First-principles data

HSE06 hybrid DFT run on C₈H₁₅NO₆ (P1, No. 1) finished: calculated E_g = 5.2 eV
HSE06 hybrid DFT run on LiK₂PS₄ (Fddd, No. 70) finished: calculated E_g = 3.6 eV
r2SCAN+U shifted to the HSE06 gap run on NaMnAlF6 (P-31c) finished: refractive index perpendicular to the c axis at 589 nm = 1.42, refractive index n_c at 589 nm = 1.41
r2SCAN+rVV10 run on C₈H₅Br₃FNO (P1̄, No. 2) finished: 2p orbital population per C atom (occupied states) = 2.5, centre of gravity of the occupied C 2p states with respect to the top of the valence band = -4.96 eV, 1s orbital population per H atom (occupied states) = 0.6, centre of gravity of the occupied H 1s states with respect to the top of the valence band = -5.98 eV, 2p orbital population per O atom (occupied states) = 4.6, centre of gravity of the occupied O 2p states with respect to the top of the valence band = -3.48 eV